Simulation summary

| compound | case | method | remark | ²⁹Si A-tensor principal component of least magnitude [MHz] | ²⁹Si A-tensor principal component of second-largest magnitude [MHz] | largest-magnitude principal value of the ²⁹Si hyperfine tensor [MHz] |
|---|---|---|---|---|---|---|
| zincblende carborundum | carbon divacancy (V_C–V_C), 3C polytype, charge +1, spin 1/2, about Cs symmetry, nucleus: Si with 4 C at 1.88 to 1.92 Å, 3.1 Å from the atom with the most spin, mean of 2 alike | HSE06 | the isotropic part lacks core polarization | -7.48 | -7.57 | -10.2 |